DFT-PBE run on anatase hafnium oxide [I41/amd] (remark: doubtful: it includes the strain energy of another functional's geometry) finished: formation energy = -3.5 eV per atom [lab value: HfO2 (phase not stated): formation enthalpy -266 kcal/mol (298 K)]
DFT-r2SCAN run on WTiGe [P-62m], (11-20)-plane biaxial strain: -1% finished: density of states within about 0.2 eV of the Fermi level = 0.752 states/eV per atom, energy relative to the unstrained cell = 2.681 meV/atom, mean in-plane stress, positive in tension = -2.663 GPa
PET-OMat-S (machine-learned potential) run on C2Si [P3m1] finished: elastic constant C44 = 186.8 GPa, Poisson's ratio (Hill average) = 0.180, Vickers hardness (empirical estimate) = 30.02 GPa, longitudinal speed of sound in a polycrystal = 12.62 km/s, transverse speed of sound in a polycrystal = 7.878 km/s, elastic Debye temperature = 1242 K
DFT-PBE run on ordered Mg0.25Cd0.75F2 [Immm] (remark: doubtful) finished: hole mass (harmonic mean over directions) = 1.876 m_e